Calculated properties

[HISS] tetragonal Rb2PI5 (#107): electron effective mass m* = 0.49 m0
[PBEsol] monoclinic Cd4Zn2Se3STe2 (#5): electron effective mass m* = 0.06 m0
[PBEsol] trigonal ZrSn2O6 (#162): electron effective mass m* = 0.37 m0
[BLYP] tetragonal Pb4SnTe5 (#139): electron effective mass m* = 0.15 m0
[BLYP] Sr2BiSbO6 (R-3): electron effective mass m* = 0.48 m0
[r2SCAN] Mg2Cd3HgS6 (P3m1): electron effective mass m* = 0.18 m0
[r2SCAN] Al4PAs2Sb (Pmm2): electron effective mass m* = 0.29 m0
[TASK] orthorhombic HfSn2GeO8 (#71): electron effective mass m* = 0.32 m0
[LDA] tetragonal MgGa2SnN4 (#121): electron effective mass m* = 0.14 m0
[HSEsol] tetragonal Ba2LaO3F (#129): electron effective mass m* = 0.73 m0
[r2SCAN] SrPb2O2Cl2 (C2/m): electron effective mass m* = 0.58 m0
[HSE06] rhombohedral In4AlAs5 (#160): electron effective mass m* = 0.04 m0
[MVS] K3Ta2PO9 (P-3m1): electron effective mass m* = 0.60 m0
[MS-PBEl] orthorhombic Ga3PAsSb (#44): electron effective mass m* = 0.04 m0
[r2SCAN] cubic Mg3Te2Cl2 (#199): electron effective mass m* = 0.71 m0
[r2SCAN] monoclinic Na2LaBiS4 (#10) (remark: doubtful): electron effective mass m* = 0.41 m0
[r2SCAN] rhombohedral LiAuH2 (#166): electron effective mass m* = 0.11 m0
[OFR2] RbK2Cu3AsP (R3m) (remark: doubtful): electron effective mass m* = 0.37 m0
[r2SCAN+rVV10] CdZn4SSe4 (I-4m2): electron effective mass m* = 0.13 m0
[r2SCAN] tetragonal Cs2SiCl5Br (#107): electron effective mass m* = 0.64 m0
[r2SCAN] monoclinic CdMg2Zn2S2Te3 (#8): electron effective mass m* = 0.18 m0
[HSE06] monoclinic ScPS2 (#8): electron effective mass m* = 0.42 m0
[PBEsol] triclinic Cs2Na2ZrS3Se (#1): electron effective mass m* = 0.56 m0
[HSE06] Hg3ZnS3Te (Pm): electron effective mass m* = 0.07 m0